DFT results

a shorted capacitor of wurtzite Al0.67Sc0.33N (0001) between Pt(111) electrodes, 8 cation planes thick, ordered alloy with zigzag chains of the rarer cation, fcc Pt strained to fit the film, abrupt single-domain model, polarized from bottom to top, with one added N atom in the layer of cation plane 3 from the bottom, one per 55 Å², neutral cell by r²SCAN+rVV10 (remark: not checked against measurements) => d(N–Sc) from the added N to the nearest Sc, relaxed 2.10 Å, distance from the added N to the nearest N (after relaxation) 1.37 Å, d(N–Al) from the added N to the nearest Al, relaxed 1.82 Å